DFT results

| crystal | system | functional | remark | result |
|---|---|---|---|---|
| Sc_Al + O_N complex at the (11$\bar{2}$0)-plane 180° domain wall in wurtzite AlN | the armchair inversion boundary, charge +1, defect at (0.333, 0.667, 0) and (-0.333, 0.333, 0) of the non-polar parent's cell, one defect per 107 Å² of wall | PBEsol on r2SCAN+rVV10 geometries | not checked against measurements; uncorrected for its images' field, which can attract the wall | binding energy to the wall (positive if they attract) 0.166 eV; size of its energy difference between the two domains 0.000 eV |
| wurtzite AlN with Sc on an Al site paired with a vacant N site at the 180° domain wall on (10$\bar{1}$0) | the zigzag inversion boundary IDB*, charge +1, defect at (0.333, 0.667, 0) and (0.333, 0.667, 0.5) of the non-polar parent's cell, one defect per 93 Å² of wall | HSE06 on r2SCAN+rVV10 geometries | not checked against measurements; uncorrected for its images' field, which can attract the wall | binding energy to the wall (positive if they attract) 0.235 eV; size of its energy difference between the two domains 0.204 eV |
| Nb in place of Ti at the 180° domain wall on (100) in tetragonal PbTiO3 | with a and b clamped to SrTiO3, charge +1, defect at (0.5, 0.5, 0.5) of the non-polar parent's cell, one defect per 65 Å² of wall | r2SCAN on r2SCAN+rVV10 geometries | not checked against measurements; uncorrected for its images' field, which can attract the wall | binding energy to the wall (positive if they attract) 0.029 eV; size of its energy difference between the two domains 0.000 eV |
| La_Hf–V_O complex at the 180° (010) domain wall in orthorhombic Pca2_1 Hf$_{0.5}$Zr$_{0.5}$O$_2$ | with the tetragonal pattern reversed and the polar layers in register, which is locally Pbca, cations ordered in planes that alternate along c, charge +1, defect at (0, 0, 0) and (-0.25, -0.25, -0.25) of the non-polar parent's cell, 3-fold O site, one defect per 53 Å² of wall | HSE06 on r2SCAN+rVV10 geometries | not checked against measurements; uncorrected for its images' field, which can attract the wall | binding energy to the wall (positive if they attract) -0.021 eV; size of its energy difference between the two domains 1.300 eV |
| Zr in place of Ga at the 180° domain wall on (10-10) in wurtzite GaN | the zigzag inversion boundary IDB*, charge +1, one defect per 99 Å² of wall | HSE06 on r2SCAN+rVV10 geometries | not checked against measurements; uncorrected for its images' field, which can attract the wall | binding energy to the wall (positive if they attract) 0.075 eV; size of its energy difference between the two domains 0.000 eV |
| Y in place of Hf paired with a vacancy of O at the 180° domain wall on (100) in polar orthorhombic (Pca21) Hf0.5Zr0.5O2 | with the tetragonal pattern reversed and the polar layers in register, cations ordered in planes that alternate along c, charge +1, defect at (0, 0, 0) and (0.25, -0.25, -0.25) of the non-polar parent's cell, 3-fold O site, one defect per 51 Å² of wall | r2SCAN on r2SCAN+rVV10 geometries | not checked against measurements; the defect changes its form as the wall passes; a layer can be half reversed, so the wall's places are only nominal; a lower state, in which the wall leaves or distant rows reverse, isn't counted; the wall slides freely from some places; the wall is held partway through a step, so it depends on the defects' spacing; uncorrected for its images' field, which can attract the wall | binding energy to the wall (positive if they attract) 0.959 eV |
| N substituting for O at the 180° domain wall on (010) in ferroelectric orthorhombic (Pca2_1) HfO$_2$ | with the tetragonal pattern kept and the polar layers in register, at -1% biaxial strain across the polar axis, charge -1, defect at (0.25, 0.25, 0.25) of the non-polar parent's cell, 4-fold O site, one defect per 53 Å² of wall | r2SCAN+rVV10 | not checked against measurements; uncorrected for its images' field, which can attract the wall | binding energy to the wall (positive if they attract) 0.006 eV; size of its energy difference between the two domains 0.000 eV |
| Ga substituting for Zr at the 180° domain wall on (010) in ferroelectric orthorhombic (Pca2_1) ZrO$_2$ | with the tetragonal pattern reversed and the polar layers in register, which is locally Pbca, charge -1, defect at (0, 0, 0) of the non-polar parent's cell, one defect per 54 Å² of wall | PBEsol on r2SCAN+rVV10 geometries | not checked against measurements; uncorrected for its images' field, which can attract the wall | binding energy to the wall (positive if they attract) 0.001 eV; size of its energy difference between the two domains 0.000 eV |
| La substituting for Hf at the 180° domain wall on (010) in ferroelectric orthorhombic (Pca2_1) HfO$_2$ | with the tetragonal pattern reversed and the polar layers in register, which is locally Pbca, charge -1, defect at (0, 0, 0) of the non-polar parent's cell, one defect per 106 Å² of wall | HSE06 on r2SCAN+rVV10 geometries | not checked against measurements; uncorrected for its images' field, which can attract the wall | binding energy to the wall (positive if they attract) 0.082 eV; size of its energy difference between the two domains 0.002 eV |
| Sc substituting for Hf at the 180° domain wall on (010) in ferroelectric orthorhombic (Pca2_1) HfO$_2$ | with the tetragonal pattern reversed and the polar layers in register, which is locally Pbca, charge -1, defect at (0, 0, 0) of the non-polar parent's cell, one defect per 53 Å² of wall | HSE06 on r2SCAN+rVV10 geometries | not checked against measurements; uncorrected for its images' field, which can attract the wall | binding energy to the wall (positive if they attract) 0.021 eV; size of its energy difference between the two domains 0.000 eV |
| In_Al at the 180° (10$\bar{1}$0) domain wall in wurtzite AlN | the zigzag inversion boundary IDB*, charge 0, one defect per 93 Å² of wall | LDA on r2SCAN+rVV10 geometries | not checked against measurements | binding energy to the wall (positive if they attract) 0.002 eV; size of its energy difference between the two domains 0.000 eV |
| Hf-site Gd at the (011) head-to-tail 90° domain boundary in ferroelectric Pca21 HfO$_2$ | a twin that exchanges b and c, by the operation (a,c,b), charge -1, defect at (0.5, 0.5, 0) of the non-polar parent's cell, one defect per 74 Å² of wall | LDA on r2SCAN+rVV10 geometries | not checked against measurements; the two domains differ here, though by symmetry they shouldn't; the periodic cell distorts the wall's potential step; the wall slides freely from some places; uncorrected for its images' field, which can attract the wall | binding energy to the wall (positive if they attract) 0.192 eV |
| Fe_Ti–V_O defect complex at the 180° (100) domain wall in tetragonal PbTiO$_3$ | with a and b clamped to SrTiO3, charge +1, defect at (0.5, 0.5, 0.5) and (0.5, 0.5, 0) of the non-polar parent's cell, one defect per 65 Å² of wall | HSE06 on r2SCAN+rVV10 geometries | not checked against measurements; the defect partly reverses its neighbours; uncorrected for its images' field, which can attract the wall | binding energy to the wall (positive if they attract) 0.214 eV; size of its energy difference between the two domains 0.113 eV |
| Mg in place of Hf at the 180° domain wall on (010) in polar orthorhombic (Pca21) Hf0.5Zr0.5O2 | with the tetragonal pattern kept and the polar layers in register, cations ordered in planes that alternate along c, charge -2, defect at (0, 0, 0) of the non-polar parent's cell, one defect per 53 Å² of wall | LDA on r2SCAN+rVV10 geometries | not checked against measurements; the wall slides freely from some places; uncorrected for its images' field, which can attract the wall | binding energy to the wall (positive if they attract) 0.139 eV |
| Si substituting for Zr at the 180° domain wall on (010) in ferroelectric orthorhombic (Pca2_1) ZrO$_2$ | with the tetragonal pattern kept and the polar layers in register, charge 0, defect at (0, 0, 0) of the non-polar parent's cell, one defect per 54 Å² of wall | LDA on r2SCAN+rVV10 geometries | not checked against measurements; the defect partly reverses its neighbours; the wall slides freely from some places; the wall is held partway through a step, so it depends on the defects' spacing | binding energy to the wall (positive if they attract) 0.846 eV |
| V_O at the 180° (010) domain wall in orthorhombic Pca2_1 HfO$_2$ | with the tetragonal pattern reversed and the polar layers in register, which is locally Pbca, at +1% biaxial strain across the polar axis, charge 0, defect at (0.25, 0.25, 0.25) of the non-polar parent's cell, 4-fold O site, one defect per 53 Å² of wall | PBEsol on r2SCAN+rVV10 geometries | not checked against measurements | binding energy to the wall (positive if they attract) 0.015 eV; size of its energy difference between the two domains 0.000 eV |